[HSE06] macedonite (lead titanate), Sn atom occupying a Ti lattice site (remark: this charge state isn't settled): closest tin–oxygen distance, charge state +2 = 1.99 Å, off-center displacement of Sn (charge state +2) = 0.18 Å